Within DFT-r2SCAN, Zn₂Si₂As₃P (C2) is found to have an average net Bader charge per Zn atom of 0.61 e, an average net Bader charge per Si atom of 1.55 e, an average net Bader charge per As atom of -0.98 e and an average net Bader charge per P atom of -1.36 e.

Ru₆GaAl₅ (Immm) was studied in DFT-r2SCAN, where its mean atomic volume equals 13.3 Å³/atom.

Within r2SCAN+U, La₂CoHfO₆ (P2₁/c) is found to have an energy offset ΔE to the next same-spin valence band of 0.00 eV.

Tl₂TbDySe₄ (P2/m) was studied in r2SCAN+rVV10, where its ΔHf equals -1.61 eV/atom.